Simulation summary

[ωB97M-V/SMD//B3LYP-D4] Zn-O bond cleavage in Zn(OH)(H₂O)₂-OGa(OH)₂(H₂O) (a cluster model for In, Ga, Zn or Sn oxides such as IGZO or ITO) by aqueous HF, 3 further explicit waters, etchant at 1 mol/L, a path on which the metal first binds the new group (remark: this method missed its lab check; includes the metal's uptake of water; the metal may hold too few waters; forms with a further bridge, which can be much lower, were left out): Gibbs energy of the reactant complex relative to the separated reactants (25 °C) = -42.5 kJ/mol, Gibbs energy of the first transition state relative to the separated reactants (Zn-F forms, 25 °C) = -18.9 kJ/mol, Gibbs energy of the intermediate relative to the separated reactants (with the bond whole and a new group other than water on the metal, 25 °C) = -40.2 kJ/mol, Gibbs energy of the second transition state relative to the separated reactants (Zn-O breaks, 25 °C) = -12.0 kJ/mol, Gibbs energy of the product complex relative to the separated reactants (25 °C) = -32.9 kJ/mol
[LC-ωPBE-D3(BJ)/SMD//B3LYP-D4] the aqueous cleavage of the Si-N bond of Si(NHSiH3)(NH2)2-NHSiH3 (a cluster model of silicon nitride) by water (helped by NH3), 3 further explicit waters, etchant at 1 mol/L, associative path (remark: this method missed its lab check): Gibbs energy of the reactant complex relative to the separated reactants (25 °C) = 22.8 kJ/mol, Gibbs energy of the first transition state relative to the separated reactants (Si-O forms and H transfer, 25 °C) = 63.8 kJ/mol, Gibbs energy of the first intermediate relative to the separated reactants (adduct, 25 °C) = 63.3 kJ/mol, Gibbs energy of the second intermediate relative to the separated reactants (adduct, 25 °C) = 2.5 kJ/mol, Gibbs energy of the third transition state relative to the separated reactants (2 H transfers, 25 °C) = 43.0 kJ/mol, Gibbs energy of the third intermediate relative to the separated reactants (adduct, 25 °C) = 29.6 kJ/mol
[ωB97M-V/C-PCM//B3LYP-D4] wet-chemical oxidation of the silicon–germanium bond in Si(GeH₃)(OH)F–GeH₃ (SiGe cluster model) by aqueous peracetic acid, 3 further explicit waters, etchant at 1 mol/L, multistep oxidation (remark: this method missed its lab check): Gibbs energy of the reactant complex relative to the separated reactants (25 °C) = 31.8 kJ/mol, Gibbs energy of the first transition state relative to the separated reactants (Si-O forms and H transfer, 25 °C) = 56.0 kJ/mol, Gibbs energy of the intermediate relative to the separated reactants (adduct, 25 °C) = 45.7 kJ/mol, Gibbs energy of the second transition state relative to the separated reactants (Ge-O forms, Si-Ge breaks and O-O breaks, 25 °C) = 70.0 kJ/mol, Gibbs energy of the product complex relative to the separated reactants (25 °C) = -450.5 kJ/mol
[r²SCAN-D4/SMD//B3LYP-D4] corner-site SiH-Si bond of a Si10 cluster model of H-terminated Si(111), oxidized in water by a H₂O₂ + HCl mixture, 3 further explicit waters, etchant at 1 mol/L, its parts already together, one-step oxidation (remark: this method missed its lab check): Gibbs energy of the reactant complex relative to the separated reactants (25 °C) = 34.3 kJ/mol, Gibbs energy of the transition state relative to the separated reactants (2 Si-O bonds form, Si-Si breaks, O-O breaks and 2 H transfers, 25 °C) = 103.8 kJ/mol, Gibbs energy of the product complex relative to the separated reactants (25 °C) = -429.6 kJ/mol